Calculated properties

GW (G₀W₀@r2SCAN) run on strontium hydroxide chloride (P6_3mc) finished: calculated least direct gap = 8.13 eV, quasiparticle weight at valence top = 0.79, quasiparticle weight at conduction bottom = 0.87, calculated band gap with spin-orbit coupling = 8.11 eV, calculated least direct gap with spin-orbit coupling = 8.11 eV
r2SCAN run on tungsten diphosphide (Cmc2_1) finished: elastic constant (C11) = 340 GPa, elastic constant (C12) = 103 GPa, elastic constant (C13) = 116 GPa, elastic constant (C22) = 443 GPa, elastic constant (C23) = 113 GPa, elastic constant (C33) = 344 GPa
r2SCAN run on tantalum cobalt iridium germanide (Ta2CoIrGe2) (Pm) finished: energy above hull = 29 meV/atom, cohesive energy = 6.48 eV/atom, density = 12.69 g/cm³, formation energy with spin-orbit coupling = -0.560 eV/atom
r2SCAN run on Mn-Pd-Bi compound MnPd9Bi2 (P4/mmm) (remark: metallic, and in good metals electrons carry most of the heat) finished: bulk over shear modulus = 2.94, longitudinal sound speed = 4.23 km/s, transverse sound speed = 2.05 km/s, mean sound speed = 2.30 km/s, Debye temperature = 269 K, minimum lattice thermal conductivity = 0.72 W/(m K)